According to DFT-PBEsol, PdIr (P4/mmm, No. 123) has a ρλ along the c-axis of 4.694 10⁻¹⁶ Ω m² and a ΔE_mix vs. Fm-3m Pd and Fm-3m Ir of 170.9 meV/atom.
At the DFT-PBE level, TiN (I4/mmm) shows a ρλ along the c-axis of 6.029 10⁻¹⁶ Ω m².
According to DFT-PBEsol, rutile-type osmium(IV) oxide has a ρλ along the c-axis of 15.90 10⁻¹⁶ Ω m².
At the DFT-PBEsol level, Be (beryllium) (P6₃/mmc, No. 194) shows a ρλ along the c-axis of 25.17 10⁻¹⁶ Ω m².
At the r2SCAN+rVV10 level, L10 AuAg (P4/mmm, No. 123) shows a ρλ along the c-axis of 10.11 10⁻¹⁶ Ω m².
According to DFT-PBEsol, Hg₃Ca₂Sr (P-3m1, No. 164) has a ρλ along the c-axis of 13.37 10⁻¹⁶ Ω m² and an alloy formation enthalpy from the Pm-3m parent compounds SrHg and CaHg of 12.21 meV/atom.
At the DFT-PBEsol level, IrCu (P4/mmm, No. 123) shows a ρλ along the c-axis of 5.399 10⁻¹⁶ Ω m² and a ΔE_mix vs. Fm-3m Ir and Fm-3m Cu of 282.4 meV/atom.
According to DFT-PBEsol, Al₃RuCo₂ (P-3m1, No. 164) has a ρλ along the c-axis of 14.99 10⁻¹⁶ Ω m² and an alloy formation enthalpy from the Pm-3m parent compounds RuAl and CoAl of -13.15 meV/atom.